DFT results

When Mg on Si's site in Si2ON2 (Cmc21) is calculated with DFT (r2SCAN) (remark: the spin is unsure; this charge state isn't settled), the Mg local moment for q = 0 (PAW sphere) is -0.01 Bohr magnetons.
We ran DFT (r2SCAN) on tin-site magnesium (Mg_Sn) in cassiterite (tin(IV) oxide) (remark: the spin is unsure; this charge state isn't settled) and found that its Mg local moment for q = +1 (PAW sphere) is 0.00 Bohr magnetons and its Mg local moment for q = -1 (PAW sphere) is 0.00 Bohr magnetons.